ZrTi4Co (P4/mmm) / DFT-PBEsol / magnetic moment 0.00 μB per atom
K3SiCl7 (P4/mbm) / DFT-PBEsol / formation energy -1.62 eV per atom
Y3CoZn2Al3 (P-62m) / SevenNet-l3i5 (machine-learned potential) / bulk modulus 74 GPa
CuNbMo14 (Cmmm) / DFT-PBEsol / volume 15.3 Å³ per atom
As4S3Te3, sheet, -3% biaxial strain in its plane / HSE06@PBE / calculated smallest direct gap 1.368 eV
SnZnSe2 (P3m1), at 6 GPa / LC-ωPBE / calculated band gap 3.97 eV
BeHgZn2S3Se (Cm) / vdW-DF-cx / calculated band gap 1.10 eV
NaMgSbCl6 (P312) / DFT-r2SCAN / electron effective mass 1.15 electron masses